{"formula": "monoclinic Ba₆O₅F", "sg": "C2/m", "case": "(010) slab, 11.6 Å thick film", "xc": "HISS", "remark": "doubtful: it includes the strain energy of another functional's geometry", "surface energy [J/m²]": 0.81}
{"formula": "tetragonal Cu₂Mg₂Ca", "sg": "I4/mmm", "case": "(100) slab, 8.3 Å thick film", "xc": "r²SCAN+D3(BJ)-ATM", "surface energy [J/m²]": 1.03}